First-principles data

AlCl3 in C2/m, sheet, 2 layers
functional: r2SCAN+rVV10
ionization energy: 8.19 eV

trigonal Hg3S2Te(11-20) surface in P3m1, 6.6 Å film
functional: PBE+D3(BJ)
ionization energy: 5.32 eV

cadmium dibromide, neutral missing cadmium atom in a sheet, 36-atom cell
functional: DFT (PBE)
ionization energy: 7.31 eV

W2MoS4Se2, sheet
functional: DFT (PBEsol)
remark: doubtful
ionization energy: 5.83 eV

zinc-blende gallium bismide(110) surface, 4.5 Å film
functional: vdW-DF-cx
ionization energy: 4.24 eV

orthorhombic Si2CN4(100) surface in Aea2, 11.1 Å film
functional: PBE+D3
ionization energy: 6.75 eV

HfTiS2Se2 in Pm, sheet, 1 layer
functional: r2SCAN+rVV10
ionization energy: 5.70 eV

monoclinic Sn2HfSe6 in C2/m, 2D slab, 1 layer
functional: PBE+D3(BJ)
ionization energy: 5.81 eV

ilmenite-type zinc metatitanate(0001) surface in R-3, 18.4 Å film
functional: DFT-LDA
ionization energy: 6.64 eV

tetragonal hafnium silicon selenide(100) surface in P4/nmm, 3.6 Å film
functional: HSE06 hybrid DFT
ionization energy: 5.09 eV

hexagonal Ca3S2Se(11-20) surface in P-6m2, 6.0 Å film
functional: HSE06@PBE
ionization energy: 4.96 eV

trigonal CuScS2(11-20) surface in P3m1, 9.4 Å film
functional: HSE06 hybrid DFT
ionization energy: 5.58 eV

hexagonal aluminium nitride in P-6m2, 2D slab, 4 layers
functional: HSE06@PBE
remark: doubtful
ionization energy: 6.43 eV
measured: AlN (P63mc): ionisation energy = 9.5 eV (air-exposed epitaxial film, unchanged after sputter and anneal, synchrotron ARUPS)

rutile germanium(IV) oxide(001) surface in P42/mnm, 4.4 Å film
functional: DFT (PBE)
ionization energy: 6.94 eV

GaN, (110) film, about 8 Å thick
functional: LAK
ionization energy: 6.01 eV

rhombohedral AlGaO3(0001) surface in R-3, 8.9 Å film
functional: HSE06@PBE
ionization energy: 7.88 eV

hexagonal HgKAs(11-20) surface in P63/mmc, 4.5 Å film
functional: r2SCAN meta-GGA
ionization energy: 2.85 eV

monoclinic aluminum orthotantalate(110) surface in C2/m, 3.6 Å film
functional: LAK
ionization energy: 7.68 eV

rhombohedral ordered Sc0.5In0.5N(10-10) surface in R-3m, 3.8 Å film
functional: DFT (PBEsol)
ionization energy: 4.44 eV

rhombohedral ordered PbS0.6Te0.4(11-20) surface in R-3m, 4.3 Å film
functional: DFT (PBEsol)
ionization energy: 4.82 eV

HfSSe in P3m1, sheet, 1 layer
functional: HSE06@PBE
ionization energy: 6.20 eV

monoclinic ZnHgCdS3(010) surface in Cm, 8.1 Å film
functional: HSE06@PBE
ionization energy: 6.61 eV

rock-salt magnesium selenide(001) surface in Fm-3m, 13.6 Å film
functional: DFT (PBE)
ionization energy: 5.43 eV

2H-SiC in P63mc, (10-10) surface, 10.7 Å film, hydrogen-capped
functional: r2SCAN+D4
ionization energy: 5.12 eV